DFT results

At the DFT-r2SCAN level, Ni4PtSn (P6/mmm) shows a Ni 3d partial density of states at the Fermi level per eV per Ni atom of 1.43, a Pt 5d partial density of states at the Fermi level per eV per Pt atom of 0.49, a Sn 5s partial density of states at the Fermi level per eV per Sn atom of 0.048 and a Sn 5p partial density of states at the Fermi level per eV per Sn atom of 0.24.
At the DFT-r2SCAN level, CuAu6Al (Cmmm, orthorhombic) shows a Cu 3d partial density of states at the Fermi level per eV per Cu atom of 0.10, an Au 5d partial density of states at the Fermi level per eV per Au atom of 0.083 and an Al 3p partial density of states at the Fermi level per eV per Al atom of 0.45.
According to DFT-r2SCAN, Ti3VIn2C2 (P3m1, trigonal) has a Ti 3d partial density of states at the Fermi level per eV per Ti atom of 0.46, a V 3d partial density of states at the Fermi level per eV per V atom of 0.79, an In 5s partial density of states at the Fermi level per eV per In atom of 0.016, an In 5p partial density of states at the Fermi level per eV per In atom of 0.084 and a C 2p partial density of states at the Fermi level per eV per C atom of 0.019.
At the DFT-r2SCAN level, Ti2FeIr9 (P4/mmm, tetragonal) shows a Ti 3d partial density of states at the Fermi level per eV per Ti atom of 0.38, a Fe 3d partial density of states at the Fermi level per eV per Fe atom of 0.38 and an Ir 5d partial density of states at the Fermi level per eV per Ir atom of 0.72.
According to DFT-r2SCAN, ZrTiMoPt (F-43m, cubic) has a Zr 4d partial density of states at the Fermi level per eV per Zr atom of 0.30, a Ti 3d partial density of states at the Fermi level per eV per Ti atom of 0.54, a Mo 4d partial density of states at the Fermi level per eV per Mo atom of 0.27 and a Pt 5d partial density of states at the Fermi level per eV per Pt atom of 0.32.
According to DFT-r2SCAN, Ir12In2Si7 (P-6, hexagonal) has an Ir 5d partial density of states at the Fermi level per eV per Ir atom of 0.44, an In 5s partial density of states at the Fermi level per eV per In atom of 0.029, an In 5p partial density of states at the Fermi level per eV per In atom of 0.11 and a Si 3p partial density of states at the Fermi level per eV per Si atom of 0.15.
At the DFT-r2SCAN level, BaAcAg4 (P6/mmm, hexagonal) shows a Ba 5d partial density of states at the Fermi level per eV per Ba atom of 0.83, an Ac 6d partial density of states at the Fermi level per eV per Ac atom of 1.42, an Ac 5f partial density of states at the Fermi level per eV per Ac atom of 0.15 and an Ag 4d partial density of states at the Fermi level per eV per Ag atom of 0.035.
According to DFT-r2SCAN, ordered Ca3Mg0.5Zn0.5 (I4/mmm, tetragonal) has a Ca 3d partial density of states at the Fermi level per eV per Ca atom of 0.82 and a Zn 3d partial density of states at the Fermi level per eV per Zn atom of 0.005.
At the DFT-r2SCAN level, Sc3Zn4Sn2 (C2/m, monoclinic) shows a Sc 3d partial density of states at the Fermi level per eV per Sc atom of 1.00, a Zn 3d partial density of states at the Fermi level per eV per Zn atom of 0.011, a Sn 5s partial density of states at the Fermi level per eV per Sn atom of 0.008 and a Sn 5p partial density of states at the Fermi level per eV per Sn atom of 0.15.
According to DFT-r2SCAN, NdAg2Si2 (I4/mmm, tetragonal) has a Nd 5d partial density of states at the Fermi level per eV per Nd atom of 0.40, an Ag 4d partial density of states at the Fermi level per eV per Ag atom of 0.048 and a Si 3p partial density of states at the Fermi level per eV per Si atom of 0.22.
At the DFT-r2SCAN level, Y2Ir3Si5 (Ibam, orthorhombic) shows an Y 4d partial density of states at the Fermi level per eV per Y atom of 0.40, an Ir 5d partial density of states at the Fermi level per eV per Ir atom of 0.29 and a Si 3p partial density of states at the Fermi level per eV per Si atom of 0.22.
At the DFT-r2SCAN level, Mg2Ni3Sn (R-3m) shows a Ni 3d partial density of states at the Fermi level per eV per Ni atom of 0.54, a Sn 5s partial density of states at the Fermi level per eV per Sn atom of 0.021 and a Sn 5p partial density of states at the Fermi level per eV per Sn atom of 0.35.